copper(II) hexafluorotitanate in P4/mmm, no. 123 by HSE06 → magnetization M 0.00 μB per atom
Mn2O3 in Fdd2 by r2SCAN+U+rVV10 → magnetization M 1.60 μB per atom
ZnBi2O6 in P4_2/mnm, no. 136 by LDA → magnetization M 0.00 μB per atom
AuLaS in Pnma, no. 62 by PBE → magnetization M 0.00 μB per atom
Lu4B2O9 in P1, no. 1 by HSE06 → magnetization M 0.00 μB per atom
Mg(IO3)2 in P21 by r2SCAN+rVV10 → magnetization M 0.00 μB per atom
Cr3KS5 in C2/m, no. 12 by r²SCAN (remark: the magnetic order is undecided) → magnetization M 0.33 μB per atom
Ni2ZrSi2 in I4/mmm, no. 139 by r2SCAN+rVV10 → magnetization M 0.00 μB per atom
V2AcCaO6 in Imm2, no. 44 by r²SCAN → magnetization M 0.00 μB per atom
CsKMn3Al2O9 in Cmcm by r2SCAN+U (remark: the magnetic order is undecided) → magnetization M 0.00 μB per atom
lanthanum chloride in Pm-3m, no. 221 by PBE → magnetization M 0.00 μB per atom
NbTm3O7 in Amm2, no. 38 by PBE (remark: 4f moments left out) → magnetization M 0.00 μB per atom